Computed values

formula  space group  system  functional  computed band gap [eV]  experimental value
ordered Mg0.5Zn0.5O  #123  -  DFT-LDA  1.46  Mg0.5Zn0.5O (alloy): band gap = 4.5 eV (film, metastable solid solution)
GaP  #187  -  HSEsol  0.00  GaP (sphalerite, F-43m): band gap = 2.24 eV (298 K)
Au3In4Sn2  #164  uniaxial ε_[0001] = +2.25%, ε⊥ = 0  r2SCAN meta-GGA  0.00  -
KYF4  #166  +3% [0001]/[1-100] shear strain  HSE06@PBE  9.22  -
wurtzite SiC  -  at a pressure of 10 GPa  PW91  2.27  SiC (2H, P63mc) at ambient pressure: band gap = 3.2 eV
MgTaNbO6  #113  (100) plane strained biaxially by -1.5%  r2SCAN meta-GGA  2.89  -
KLaHf2O6  #38  -  r²SCAN+rVV10  4.10  -
hexagonal antiperovskite Ba3NBi  -  -  PBE+D3  0.71  -
YGaN2  #166  -  GW (G₀W₀@PBE)  2.26  -
Mg2TiSiO6  #146  (10-10) plane strained biaxially by +1.6%  DFT (PBEsol)  3.37  -
HfZr3Se8  P-4m2  -  revPBE  0.39  -
InB7N8  #38  -  rev-vdW-DF2  0.34  -
ordered InGa0.5Al0.5O3  #8  (001) plane strained biaxially by -2%  PBE+D3(BJ)  1.52  -
rutile SnO2  P42/mnm  -2.4% biaxial strain in the (110) plane  HSE06@PBE  2.86  SnO2 (P42/mnm): band gap = 3.5 eV (n-type electrode)
WTe2  -  2D slab, under an in-plane biaxial strain of +1%  HSEsol  1.52  -
LuGa2AlO6  #8  -  LAK  3.48  -